V2GaC in P63/mmc, +2% biaxial strain in the (0001) plane by HSE06 -> density of states within about 0.2 eV of the Fermi level 0.431 states/eV per atom, energy relative to the unstrained cell 10.84 meV/atom, mean in-plane stress, positive in tension 6.678 GPa